First-principles data

crystal; symmetry; case; theory; result
cesium phosphide (Cs2P3); Fmmm; strontium at the cesium position (Sr_Cs) (10-fold site), with 25% strontium; PBEsol; "lattice constant a 8.793 Å; lattice constant b 9.429 Å; lattice constant c 15.48 Å; mean distance from the doped site to its 10 nearest neighbours 3.370 Å; change in volume per atom -7.344 %"
normal spinel magnesium gallium oxide; -; -; PBE+D3(BJ); formation energy -2.21 eV/atom